Li3Ca2OsO6 (C2/m, no. 12)
functional: r2SCAN
first-neighbor distance r(Li–O): 1.99 Å
first-neighbor distance r(Os–O): 1.99 Å
first-neighbor distance r(Ca–O): 2.31 Å

Hf3PtCu2 (P-3m1)
functional: r2SCAN
avg. Bader vol. (Hf): 14.4 Å³
avg. Bader vol. (Pt): 26.5 Å³
avg. Bader vol. (Cu): 17.2 Å³

Ca4SbTe3 (Pm-3m)
functional: r2SCAN+rVV10
EFG Vzz (Sb): 0.00 ×10²¹ V/m²
EFG Vzz (Te): -2.66 ×10²¹ V/m²
electric field gradient asymmetry η at the tellurium nucleus: 0.00

CaScAuSn (F-43m)
functional: r2SCAN
enthalpy of formation: -0.70 eV per atom